{"compound": "monoclinic Sc6As2P3Se", "space_group": "C2/m", "method": "DFT (r2SCAN)", "Sc 3d orbital occupancy per atom": 1.8, "DOS-weighted average of E − E_F over occupied Sc 3d states [eV]": -3.09, "As 4s orbital occupancy per atom": 1.6, "DOS-weighted average of E − E_F over occupied As 4s states [eV]": -11.04, "As 4p orbital occupancy per atom": 4.1, "DOS-weighted average of E − E_F over occupied As 4p states [eV]": -2.90}
{"compound": "cubic SrPd3B", "space_group": "Pm-3m", "method": "DFT (r2SCAN)", "Pd 4d orbital occupancy per atom": 9.4, "DOS-weighted average of E − E_F over occupied Pd 4d states [eV]": -3.43, "B 2p orbital occupancy per atom": 2.6, "DOS-weighted average of E − E_F over occupied B 2p states [eV]": -4.09}